Computed values

amorphous porous organosilicate (SiCOH) with a 2:3 molar ratio of methyl groups to silicon (Si₂₇C₁₈O₄₅H₅₄ structural model), reaction Si-CH3 + CH3OH → Si-OCH3 + CH4 of one molecule with one Si-CH3 bond, attack on Si bonded to 3 O and 1 C, cleaving one 1.84 Å bond to C that carries 3 H and 1 Si, at 110°, 111° and 111° to that bond, site chosen for low TS energy / r²SCAN+rVV10 (remark: this method missed its lab check on reaction energies; the glass is a bond-switching model) / reaction energy (from the free gas and the empty glass, with the by-product removed to the gas, negative if favourable) -1.27 eV
hexagonal lanthanum(III) oxide (space group P3̄m1), Al-for-La substitution paired with a N-for-O substitution (Al_La–N_O), charge +2, spin 1/2, on the O site with 4 La at a mean 2.39 Å, about C1 symmetry, nucleus: La with 7 O at 2.32 to 2.78 Å, 3.54 Å from the atom with the most spin / DFT-HSE06 (remark: the isotropic part lacks core polarization) / isotropic ¹³⁹La hyperfine coupling a 9.72 MHz / axial ¹³⁹La hyperfine coupling b (A∥ = a + 2b) 3.63 MHz
Si diffusion in fcc Al along the Σ3 (111) symmetric tilt grain boundary with tilt axis [11̄0] / DFT-r2SCAN (remark: this method missed its lab check) / activation energy including any defect formation (along [1-10]) 1.30 eV / activation energy including any defect formation (along [11-2]) 1.30 eV / activation energy in the easiest direction minus the bulk's -0.05 eV / activation energy in the easiest direction minus the bulk's, plus the segregation energy -0.08 eV
SrTiO₃(001) (tetragonal, SrO-terminated), bare before adsorption of 0.8 HCl per nm², periodic surface cell, 1.21 nm² in area / r²SCAN+rVV10 / number of broken back bonds in the cell 0
B4 zinc(II) oxide, Ga-for-Zn substitution paired with a vacant O site (Ga_Zn–Vac_O), N↑ − N↓ equivalent to 0 μB at q = +3 and 1 μB at q = +2, higher-lying local minimum at q = +3 / DD-r²SCAN (remark: one charge is never the lowest (negative U); the pair isn't bound at some charges) / mass-weighted displacement ΔQ between the charge states (+3/+2) 5.75 amu^½ Å / largest displacement of an atom between the charge states (+3/+2) 0.55 Å
Ti₂CN (space group I4₁/amd), vanadium interstitial, atomically ordered alloy / RPBE on r²SCAN geometries (remark: not checked against measurements) / solution energy (against bulk V) 6.99 eV
amorphous In-Zn oxide (In:Zn = 2:1), In atom (bonded to 6 O; 3.07 Å from the defect) at interstitial H (charge -1; as H on metal; nearest metals In at 1.9 Å, In at 2.0 Å, Zn at 2.9 Å, In at 3.1 Å and In at 3.1 Å) / HSE06 on r²SCAN geometries (remark: such values missed their lab check, which had only other elements; a learned potential made the glass; usually not the lowest form at this charge) / quadrupole coupling C_Q of ¹¹⁵In -201 MHz
the aqueous cleavage of the Si-O bond of Si(OH)3-OB(OH)2 (a cluster model of borosilicate glass) by HF2⁻ with NH4⁺, 3 further explicit waters, etchant at 1 mol/L, its parts already together, associative path / ωB97M-V/SMD//B3LYP-D4 (remark: this method missed its lab check) / gas-phase electronic part of the Gibbs energy barrier at 25 °C -69.3 kJ/mol / continuum solvation part of the Gibbs energy barrier at 25 °C 34.2 kJ/mol / zero-point part of the Gibbs energy barrier at 25 °C 12.3 kJ/mol / thermal enthalpy part of the Gibbs energy barrier at 25 °C -5.8 kJ/mol / entropic (-TΔS) part of the Gibbs energy barrier at 25 °C 66.4 kJ/mol
otherwise H-terminated Ge(110), reaction SnCl3* + H* → SnCl2* + HCl(g) (elimination from an adsorbed fragment; the group's Cl leaves with the other site's H) at two bonded surface atoms (Ge-SnCl3 and Ge-H), slab model with a 1.36 nm² lateral cell / r²SCAN+rVV10 (remark: not checked against measurements; no saddle was found; the path's product lies well above the lowest) / activation barrier 2.05 eV
cubic diamond (C), substitutional Mn atom, total spin moment of 2 μB in the +1 charge state and 1 μB in the 0 charge state / HISS (remark: such values missed their lab check) / vertical emission energy if radiative (electron capture at charge +1) 4.34 eV / vertical photoionization energy (electron release from charge 0) 4.45 eV / vertical emission energy if radiative (hole capture at charge 0) 1.57 eV / vertical photoionization energy (hole release from charge +1) 1.68 eV
zinc- and tungsten-codoped wurtzite AlN, with 12.5% and 4.17% of cation sites occupied, respectively, zero stress, single Al₄₀Zn₆W₂N₄₈ SQS, lowest-energy unconstrained switching path found, 48 f.u. reversed / r²SCAN+rVV10 (remark: not checked against measurements) / switching barrier 85.5 meV per formula unit
4H-carborundum, vanadium-for-Si substitution paired with a vacant C site, 4H polytype, charge +2, spin 1/2, on the hexagonal site of C and the quasi-cubic site of Si, about Cs symmetry, nucleus: Si with 4 C at 1.87 to 1.89 Å, 3.11 Å from the atom with the most spin, mean of 2 alike / DFT-HSE06 / net spin on the atom (in its Voronoi cell) 0.006 electrons / net s spin on the atom (in its PAW sphere) 0.002 electrons / net p spin on the atom (in its PAW sphere) 0.004 electrons
adsorbate-free Pt(111), O atom (in C3NiO3; bonded to C; O-C 1.16 Å; one of 2 alike) of the adsorbed product of the step Ni(CO)4 → Ni(CO)3* + CO*, coverage 0.94 × 10¹⁴ cm⁻² / r²SCAN ΔSCF on r²SCAN+rVV10 geometries (remark: its lab check passed, but had no case like this; the program warned about the relaxation's electronic state; the product may have lower forms) / core-level O 1s binding energy (from the Fermi level, calibrated to one measured line) 531.40 eV
titanium monosilicide (space group Pnma), Ga impurity, chemical potentials bounded by the elemental phases or spontaneous vacancy formation, competing compounds not considered / PBEsol on r²SCAN geometries (remark: not checked against measurements) / equilibrium activation energy of diffusion as an interstitial, from its most stable site (Ti-rich) 7.03 eV / equilibrium activation energy of diffusion as an interstitial, from its most stable site (Si-rich) 5.33 eV
amorphous phase of In-Ga-Zn-O with 10:1:1 cation stoichiometry, In atom (bonded to 6 O at 2.11 to 2.26 Å), defect-free quenched configuration #7 / r²SCAN with semicore states (remark: such values missed their lab check, which had only other elements; a learned potential made the glass) / quadrupole coupling C_Q of ¹¹⁵In -113 MHz
reaction Al(CH3)2Cl* → Al(CH3)Cl* + CH3* on Al-terminated RuAl(100) precovered with 2.5 Me-amd per nm², 1.61 nm² cell, Me-amd: N,N'-dimethylacetamidinate / rev-vdW-DF2 (remark: this method missed its lab check on clean surfaces' barriers; the layer rearranges into a higher form than its reference, and a lower one may exist) / activation barrier from the adsorbed reactant 0.87 eV
CH₃CH₂OH* dissociation into CH₃CH₂O* + H* on the Rh(111) surface at an acac coverage of 1.9 nm⁻², 1.57 nm² cell, acac: acetylacetonate / harmonic transition-state theory on rev-vdW-DF2 (remark: this method missed its lab check on clean surfaces' barriers; the barrier may be too high, as the path starts above the reactants' lowest state) / log10 of the forward rate constant in s⁻¹ (200 °C) 4.7 / log10 of the forward rate constant in s⁻¹ (300 °C) 6.2 / log10 of the forward rate constant in s⁻¹ (400 °C) 7.2 / log10 of the backward rate constant in s⁻¹ (300 °C, per site at unit coverages) 6.3
Li at the Σ3 (111)[1-10] symmetric tilt grain boundary in bcc Mo, one solute atom per 0.69 nm² / DFT-r2SCAN (remark: not checked against measurements) / free-surface segregation energy from a substitutional site in bulk Mo (negative if bound) (solute at its most stable site on either fracture surface) -2.13 eV
Si₄₀C₄₄H₆₀ model of a-SiC:H at 42 at% H, reaction Si-H + CH3OH → Si-OCH3 + H2 of one molecule with one Si-H bond, one site selected for low TS energy, d(Si–H) = 1.49 Å, attacked Si with 1 H and 3 C neighbors, leaving H with 1 Si / PBE0-D3(BJ) on r²SCAN+rVV10 geometries (remark: the same calculation in r2SCAN+rVV10 missed its lab check on reaction energies; the glass is a bond-switching model) / reaction energy (from the free gas and the empty glass, with the by-product removed to the gas, negative if favourable) -0.83 eV
amorphous InGaZnO4 with 6.9 OH per nm², Ga atom (in C2H7GaNO; bonded to O and N, and to 2 O of the surface) of the adsorbed product of the step O-Ga(NMe2)2* + H2O → O-Ga(NMe2)(OH)* + HNMe2 (earlier: Ga(NMe2)3 monomer binds at O-H and loses NMe2 as HNMe2), coverage 0.86 per nm² / PBEsol ΔSCF on r²SCAN+rVV10 geometries (remark: its lab check passed, but had no case like this; one small patch, and a learned potential made the glass; the surface is metastable, as it has a lower form; the product may have lower forms) / core-level Ga 2p3/2 binding-energy shift (relative to the substrate's own line) 0.71 eV
SiO₂ film on the Si(001) substrate, O dangling bond (backed by one Si) with added CH3 (charge 0; 4.8 Å into the amorphous SiO2 from the interface; nearest its centre are C at 0.1 Å, H at 1.1 Å and H at 1.1 Å) in a stack / PBEsol on HSE06 geometries (remark: atoms' shifts narrowly missed their lab check; one small model of the interface) / initial-state Si 2p binding-energy shift caused by the defect (one atom 3.5 Å from the defect's centre) 0.03 eV / initial-state O 1s binding-energy shift caused by the defect (one atom 3.5 Å from the defect's centre) 0.08 eV / initial-state Si 2p binding-energy shift caused by the defect (mean over 2 atoms 3.6 Å from the defect's centre) 0.01 eV / initial-state O 1s binding-energy shift caused by the defect (one atom 3.6 Å from the defect's centre) 0.05 eV / initial-state O 1s binding-energy shift caused by the defect (one atom 3.7 Å from the defect's centre, the lower in value of 2 sorts there) -0.08 eV / initial-state O 1s binding-energy shift caused by the defect (one atom 3.7 Å from the defect's centre, the higher in value of 2 sorts there) 0.10 eV
AlH(CH₃)₂ on NiAl(110) (Al/Ni termination) precovered by 1-dimethylamino-2-propoxide at 2.4 per nm², 1.64 nm² cell, dmap: 1-dimethylamino-2-propoxide / optB88-vdW//rev-vdW-DF2 (remark: the same calculation in rev-vdW-DF2 missed its lab check on clean surfaces; the layer rearranges into a higher form than its reference, and a lower one may exist; an adsorbed state may be short-lived; the layer has a lower arrangement that the search missed; the clean surface's cell may differ in width; it binds differently on the clean surface) / change in adsorption energy from the clean surface (positive if weaker) -0.04 eV
HfO2 (space group Pca21), F on O's site next to La on Hf's site, in its lowest form at each charge / DD-r²SCAN (remark: not checked against measurements) / relaxation volume (charge 0) 13.6 Å³ / slope of the formation energy with tensile biaxial strain in the (001) plane (charge 0) -272 meV/% / slope of the formation energy with tensile strain under uniaxial stress along [100] (charge 0) -83 meV/%
polar orthorhombic (Pca21) Hf0.5Zr0.5O2 with Ca on 6.25% of the cation sites and compensating vacancies on 3.12% of the O sites, clamped to the polar phase's (001) plane at -2% biaxial strain, in its own lowest orientation, one quasi-random Hf15Zr15Ca2O62 cell / r²SCAN+rVV10 (remark: not checked against measurements) / energy relative to the polar Pca21 film -25.1 meV per formula unit
Co_2 cluster on α-cristobalite SiO₂(101) (4.9 NH₂/nm²), most stable three-dimensional or standing geometry / r²SCAN+rVV10 (remark: the surface is metastable, as it has a lower form) / shortest Co-Co distance within the cluster 2.17 Å / shortest distance to a surface N atom 2.03 Å / net Bader charge on the cluster -0.05 e / net Hirshfeld spin moment on the cluster 4.1 μB / adhesion energy against the free cluster frozen in this shape (positive if bound) 1.78 eV
anatase TiO₂ with 1 Ti replaced by C in a supercell of 16 formula units, stress-free, space group P1, the ideal anatase cell's axes a ≤ b / DFT (LDA) (remark: not checked against measurements) / lattice constant a 3.735 Å / lattice constant b 3.761 Å / lattice constant c 9.423 Å / volume per formula unit 33.09 Å³ / largest deviation of a cell angle from 90° 0.7 degrees
amorphous In-Zn-O with In:Zn = 1:5, O atom (bonded to 2 In and 3 Zn; to 2 In and 1 Zn without the defect; 3.03 Å from the defect) at an O vacancy holding one H (charge +1; as H on metal; the missing O was bonded to 1 In and 3 Zn; nearest metals Zn at 2.1 Å, Zn at 2.2 Å, Zn at 2.4 Å, In at 2.4 Å and Zn at 3.1 Å) / LAK on r²SCAN geometries (remark: such values missed their lab check; a learned potential made the glass) / quadrupole coupling C_Q of ¹⁷O 3.76 MHz
Al(CH₃)₂Cl* → Al(CH₃)₂* + Cl* on I-precovered, Al-terminated Al₃Ti(110) (6.4 I/nm²), slab area 1.4 × 10⁻¹⁴ cm² per cell / rev-vdW-DF2 (remark: this method missed its lab check on clean surfaces' barriers; the layer has a lower arrangement that the search missed; the saddle has no imaginary mode on a rigid slab; the surface itself rearranges; counts from the reactant's rearranged layer; the top may be too high, as its layer is in a higher form than the reactant's) / energy of the transition state relative to the gas-phase reactant 0.24 eV
interstitial N at the coincidence interface of C54 TiSi2(001) with two sheets of graphene, area per solute 0.59 nm², surface cells matched 1:4, θ = 0.1°, ε_graphene = -2.8% and -3.4%, a < b < c convention / rev-vdW-DF2 (remark: the same calculation in r2SCAN missed its lab check; an idealized interface, with no sites tried inside the graphene; may depend strongly on the coverage; the fracture surfaces are metastable) / Rice-Wang change in the work of separation per solute atom (negative if embrittling) (solute on the TiSi2 fracture surface) -0.70 eV
elementary step HCOOH* + F* ⟶ HCOO* + HF* on F-precovered Ir(211) at 12.8 F per nm², slab area 1.09 × 10⁻¹⁴ cm² per cell / optB88-vdW//rev-vdW-DF2 (remark: the same calculation in rev-vdW-DF2 missed its lab check on clean surfaces' barriers; the layer rearranges into a higher form than its reference, and a lower one may exist; an adsorbed state may be short-lived) / reverse activation barrier from the separately adsorbed products 0.77 eV
amorphous In-Zn-O with In:Zn = 1:2, O atom (bonded to 1 In and 3 Zn at 1.98 to 2.17 Å), defect-free quenched configuration #7 / r²SCAN with semicore states (remark: such values missed their lab check; a learned potential made the glass; the sign means little, as η is near 1) / quadrupole coupling C_Q of ¹⁷O -2.96 MHz
amorphous In-Ga-O with In:Ga = 1:2, In atom (bonded to 4 O; to 5 O without the defect; 2.86 Å from the defect) at an O vacancy holding two H (charge 0; as two H on metals; the missing O was bonded to 2 In and 1 Ga; nearest metals Ga at 1.9 Å, Ga at 2.7 Å, In at 2.9 Å, Ga at 3.2 Å and In at 3.3 Å) / LAK on r²SCAN geometries (remark: such values missed their lab check, which had only other elements; a learned potential made the glass) / quadrupole coupling C_Q of ¹¹⁵In -178 MHz